Calculated properties

Q: What does DFT (r2SCAN) give for the (110) surface of Zr3GaN (Cmcm) (12.9 Å film)?
A: The mean nearest-neighbour (NN) spacing is 2.330 angstrom, the slab thickness between the outermost nuclei is 11.76 angstrom and the minimum distance between any two atoms is 2.067 angstrom.

Task: estimate the optPBE-vdW result for the (11-20) facet of rhombohedral YNi₄GaAl₂ (No. 166) (8.0 Å film) (remark: doubtful: it includes the strain energy of another functional's geometry).
Answer: surface energy per unit area 1.57 J/m2

Task: estimate the optPBE-vdW result for cubic MnAu₂Zn (No. 225).
Answer: average DOS within approximately ±0.2 eV of the Fermi level 0.464 states/eV per atom, mean Fermi velocity ⟨v_F⟩ 7.664 10⁵ m/s, DOS spin polarization near E_F -34.72 % and maximum atom-resolved spin moment 3.793 μB

Experiment gives undoped PtS2 (P-3m1) a band gap of 0.95 eV (layer-type structure).
Q: What does TM give for the point defect Pb_Pt in 1T-platinum disulfide (No. 164) (1 in 9)?
A: The theoretical maximum gap around the Fermi energy is 0.874 eV and the theoretical electronic gap between occupied and empty levels is 0.874 eV.

Task: estimate the hybrid DFT (HSE06) result for monoclinic Fe₂PdMnCo₅ (No. 8).
Answer: theoretical VBM–CBM gap 0.00 eV

Task: estimate the DFT (r2SCAN) result for the point defect Ta_Pt× in tetragonal TaFePt₂ (No. 139) (36-atom cell, from the pure elements).
Answer: formation enthalpy 2.03 eV

Q: What does optB88-vdW give for the (101) surface of Ta5Mo4Pt (P4/mmm) (12.6 Å film) (remark: doubtful: the cells may differ in a second way, such as a distortion that only some of them made, so their differences needn't come from the stated change)?
A: The work function Φ is 4.09 eV.

Task: estimate the hybrid DFT (HSE06) result for cubic Ca₃ZnN (No. 221).
Answer: formation energy -0.46 eV/atom

Q: What does optB88-vdW give for the (110) facet of monoclinic Rb₂Te₅ (No. 12) (20.2 Å film)?
A: The ionization potential (IP) is 3.63 eV.

Task: estimate the DFT-PBEsol result for the point defect Ga_Al (7-fold site) in orthorhombic SrZn₂Al₅ (No. 71) (1 in 20).
Answer: ΔE_sub -0.14 eV

Q: What does HSE06+D3 give for monoclinic HfZrTiS₄Se₂ (No. 8)?
A: The average nearest-neighbor distance around Hf (CN = 6) is 2.563 angstrom and the average nearest-neighbor distance around Zr (CN = 6) is 2.606 angstrom.

Q: What does hybrid DFT (HSE06) give for Ag substituting for Pb in a sheet of PbFAt (1 in 8) (remark: doubtful)?
A: The work function Φ is 5.98 eV.

Q: What does DFT (r2SCAN) give for orthorhombic Ni₂CuAl (No. 47)?
A: The average DOS within approximately ±0.2 eV of the Fermi level is 0.335 states/eV per atom and the mean Fermi velocity ⟨v_F⟩ is 5.862 10⁵ m/s.

Q: What does DFT-PBEsol give for the point defect Nᵢ× in hexagonal Mg₃Ir₂PtIn₃ (No. 189) (27-atom cell, from the pure elements)?
A: The formation enthalpy is 1.06 eV.

Q: What does DFT (r2SCAN) give for the point defect Cd_Tl in cubic Tl₂ReCl₆ (No. 225) (1 in 8) (remark: not the ground state; doubtful)?
A: The net spin magnetisation per cell is 11 μB and the maximum atom-resolved spin moment is 2.004 μB.

Q: What does DFT (r2SCAN) give for monoclinic TaMoN₂ (No. 3)?
A: The a-axis lattice constant is 2.862 angstrom, the unit-cell edge length b is 5.024 angstrom, the unit cell dimension c is 2.903 angstrom, the volumetric mass density is 12.13 g cm⁻³, the mean nearest-neighbour (NN) spacing is 2.193 angstrom and the average nearest-neighbor distance around N (CN = 6) is 2.203 angstrom.

Q: What does DFT-PBEsol give for tetragonal SnZnHg₂S₄ (No. 111)?
A: The formation energy is -0.30 eV/atom.

Q: What does HSE12 give for Pb3ZnSSe3 (Amm2)?
A: The theoretical VBM–CBM gap is 1.12 eV.

Task: estimate the HSEsol result for the (010) facet of monoclinic Cd₃HgS₃Se (No. 8) (8.4 Å film) (remark: doubtful: it includes the strain energy of another functional's geometry).
Answer: surface energy per unit area 0.33 J/m2

Task: estimate the DFT (r2SCAN) result for a neutral La vacancy in rock-salt LaSb (Fm-3m) (32-atom cell, Sb-rich).
Answer: formation enthalpy 3.12 eV

Task: estimate the HISS result for a (11-20) slab of IrRhZn₄Si₂ (about 8 Å thick, with Ru for the outermost Ir).
Answer: work function Φ 4.91 eV

Task: estimate the DFT-PBEsol result for the (010) facet of orthorhombic SrPb₄Se₅ (No. 71) (6.1 Å film).
Answer: surface energy per unit area 0.23 J/m2

Task: estimate the DFT (r2SCAN) result for the point defect Ni_N× in tetragonal La₂NiN₂ (No. 139) (25-atom cell).
Answer: average DOS within approximately ±0.4 eV of the Fermi level 0.304 states/eV per atom

Q: What does DFT-PBEsol give for the point defect V_Cu× in cubic TiRhCuAl (No. 216) (32-atom cell)?
A: The average DOS within approximately ±0.4 eV of the Fermi level is 0.724 states/eV per atom.

Q: What does DFT-PBEsol give for the (110) facet of tetragonal RhCo₃ (No. 123) (7.2 Å film)?
A: The magnetic moment per atom is 1.49 μB/atom.

Q: What does PET-OMat-S (machine-learned potential) give for tetragonal MgCu₂GeSe₄ (No. 121) (remark: without LO-TO splitting)?
A: The highest-frequency Γ mode without LO–TO splitting is 284 1/cm.

Task: estimate the r2SCAN+rVV10 result for Tl2AlGaSe4 (I-42m).
Answer: theoretical VBM–CBM gap 0.80 eV

Q: What does SG4 give for the (110) surface of HfTaC2 (P4/nmm) (6.8 Å film)?
A: The work function Φ is 3.39 eV.

Task: estimate the DFT (r2SCAN) result for the (10-10) surface of NiWP2 (P63/mmc) (14.4 Å film).
Answer: average DOS within approximately ±0.2 eV of the Fermi level 0.418 states/eV per atom

Q: What does r2SCAN+SOC give for the point defect Rh_Zr in cubic zirconium nitride (1 in 16)?
A: The average DOS within approximately ±0.4 eV of the Fermi level is 0.303 states/eV per atom.

Q: What does MACE-MPA-0 (machine-learned potential) give for orthorhombic KNi₂Sb₂P₂ (No. 71)?
A: The lowest ω_opt(Γ) (< 0 if imaginary) is 53.16 1/cm.

Q: What does DFT (LDA) give for the point defect Mg_Ti in cubic TiCu₂ (No. 227) (1 in 8)?
A: The average DOS within approximately ±0.4 eV of the Fermi level is 1.140 states/eV per atom, the DOS spin polarization near E_F is 20.64 %, the net spin magnetisation per cell is 8.97 μB and the maximum atom-resolved spin moment is 0.894 μB.